{"compound": "NiCu4Zn", "space_group": "C2/m", "method": "r2SCAN", "DOS at EF [per eV per atom]": 0.38}
{"compound": "IrAuTe4", "space_group": "P2/m", "method": "r2SCAN+rVV10", "DOS at EF [per eV per atom]": 0.14}
{"compound": "La2Ni6ZnGe", "space_group": "C2/m", "method": "r2SCAN", "DOS at EF [per eV per atom]": 0.62}
{"compound": "In5PtY", "space_group": "P4/mmm", "method": "r2SCAN", "DOS at EF [per eV per atom]": 0.38}